DFT results

| formula | symmetry | system | method | remark | result |
|---|---|---|---|---|---|
| monoclinic Sc$_2$MnFeCGe$_2$(010) slab | Cm | 9.2 Å thick | PBEsol | - | average DOS within approximately ±0.2 eV of the Fermi level 0.743 states/eV per atom; spin polarization ratio near the Fermi energy -1.52 %; largest local spin magnetic moment μ$_{spin}$ 2.031 μ_B |
| trigonal Mg$_2$CdZn$_5$O$_8$ | P3m1 | - | HSE06 | - | lattice parameter along the a axis 3.290 Å; cell length c 21.19 Å |
| monoclinic FePt$_2$Ni$_6$(100) slab | C2/m | 7.7 Å thick | PBEsol | - | surface energy γ 2.6 J m-2 |
| Ag7Cu | P4/mmm | (110) surface, 4.0 Å film | r2SCAN | - | average nearest-neighbor distance 2.734 Å; film thickness measured between the outermost atomic centers 2.105 Å; minimum atomic pair distance r$_{min}$ 2.581 Å |
| orthorhombic Ti$_5$Ta$_5$Si$_6$ | Amm2 | neutral Ta vacancy (next to 5 Si, 6 Ta and 4 Ti), 32-atom simulation cell | r2SCAN | - | average DOS within approximately ±0.4 eV of the Fermi level 0.630 states/eV per atom |
| Ga2S2Te | - | sheet | HSE06 | - | average DOS within approximately ±0.4 eV of the Fermi level 0.205 states/eV per atom |
| hexagonal Li$_2$Ba$_2$PSb(11$\bar{2}$0) slab | P$\bar{6}$m2 | 7.0 Å thick | PET-OMat-S (machine-learned potential) | - | surface energy γ 0.6 J m-2 |
| tetragonal SrScPd$_2$Al | I$\bar{4}$m2 | - | PBEsol | - | elastic constant C$_{33}$ 115.2 GPa; elastic constant C$_{44}$ 21.20 GPa; ν$_H$ 0.370; polycrystalline longitudinal elastic wave velocity v$_l$ 4.282 km/s; aggregate shear-wave velocity V$_S$ 1.944 km/s; elastic-constant Debye temperature T$_D$ 235.8 K |
| trigonal SnTe$_2$ (tin ditelluride) | P$\bar{3}$m1 | (0001)-oriented surface, 5.7 Å thick | PBEsol | doubtful | average DOS within approximately ±0.2 eV of the Fermi level 0.489 states/eV per atom |
| monoclinic MgZnSiO$_4$ | Cm | - | HSE03 | - | computed energy gap 3.9 eV |
| hexagonal ZrCoHg | P$\bar{6}$2m | - | MACE-MPA-0 (machine-learned potential) | - | enthalpy of formation -0.1 eV per atom |
| orthorhombic In$_2$BiS$_4$ | Imma | - | SevenNet-0 (machine-learned potential) | - | atomic volume 27 Å³/atom |
| tetragonal CsLiCdTe$_2$(100) slab | I$\bar{4}$m2 | 11.5 Å thick | N12-SX | - | computed minimum direct energy gap 2.205 eV |
| hexagonal Hf$_4$AlC$_2$Te(11$\bar{2}$0) slab | P$\bar{6}$m2 | 6.7 Å thick | HSE06 | - | average DOS within approximately ±0.2 eV of the Fermi level 0.419 states/eV per atom |
| TaAl2C2 | P63/mmc | neutral C vacancy, 40-atom cell, from the pure elements | PBEsol | - | E$_f$ 1.0 eV |
| tetragonal RhSn$_2$ | I4/mcm | Ge substitutional on Sn, 1/16 substitution | PBEsol | - | average DOS within approximately ±0.4 eV of the Fermi level 0.380 states/eV per atom |
| CdHgZnS3 | Pmm2 | neutral H interstitial, 24-atom cell | LDA | - | computed largest energy gap near the Fermi level 0.420 eV; computed energy of the lowest unoccupied state relative to the highest occupied state 0.000 eV |
| monoclinic La$_2$ScInO$_6$ | P2$_1$/c | - | PBEsol | - | atomic volume 13 Å³/atom |
| BiSb3Te6 | P21/m | - | PBEsol | - | ρ$_{calc}$ 6.700 g/cc; average nearest-neighbor distance 2.950 Å; lattice parameter along the a axis 12.57 Å; length of lattice vector b 4.261 Å; cell length c 13.05 Å; lattice parameter β (conventional cell) 108.2 degrees |
| rhombohedral LaYSbTe | R3m | neutral Te vacancy, 28-atom simulation cell, with respect to the elemental phases | r2SCAN+rVV10 | doubtful: it includes the strain energy of another functional's geometry | E$_f$ 4.5 eV |
| orthorhombic KH$_2$MnPO$_5$(100) slab | Pmn2$_1$ | 11.3 Å thick | LDA+U | not the ground state | largest local spin magnetic moment μ$_{spin}$ 4.677 μ_B |
| tetragonal Sc$_2$In$_3$(100) slab | P4/m | 10.6 Å thick | PBEsol | - | workfunction 3.8 eV |
| trigonal MnS$_2$O$_6$F$_2$ (manganese(II) fluorosulfate) | P$\bar{3}$ | atomically thin sheet, 3 monolayers | rVV10 | - | electron affinity 3.8 eV |
| Be2ZnTe3 | Cc | - | HSE06 | - | computed minimum direct energy gap 3.109 eV |